{"compound": "MoSe2", "system": "two-dimensional (2D) nanosheet, both in-plane lattice constants changed by +1.5%", "method": "HSE06@PBE", "electron affinity [eV]": 3.78}